Calculated properties

| Compound | Space group | System | Functional | Result |
|---|---|---|---|---|
| Cd4HgZnSe6 | P3m1 | - | r²SCAN | cell volume per atom 27.9 Å3/atom |
| YPd<sub>2</sub>In<sub>3</sub> | P6/mmm, No. 191 | - | r2SCAN+D3(BJ) | D(E) averaged from about 0.2 eV below to about 0.2 eV above E<sub>F</sub> 0.387 states/eV per atom |
| MgAg<sub>2</sub>TeSe<sub>4</sub> | Imma, No. 74 | -0.5% biaxial strain in the (010) plane | TM | D(E) averaged from about 0.4 eV below to about 0.4 eV above E<sub>F</sub> 0.310 states/eV per atom |
| MgTcF<sub>6</sub> | R-3, No. 148 | at 10 GPa | r²SCAN | calculated E<sub>gap</sub> 0.00 eV |
| Ru6PtNi2 | P-3m1 | - | TASK | D(E) averaged from about 0.2 eV below to about 0.2 eV above E<sub>F</sub> 1.173 states/eV per atom |
| Gd6Cu2ZnAg3 | I4mm | - | HSE | E<sub>form</sub> -0.21 eV atom⁻¹ |
| BaCa<sub>4</sub>Bi<sub>2</sub>O<sub>2</sub> | Pmm2, No. 25 | - | HSE | calculated smallest direct gap 0.931 eV |
| InPO4 | P6222 | - | GGA-PBEsol | electron band mass 0.48 m_0 |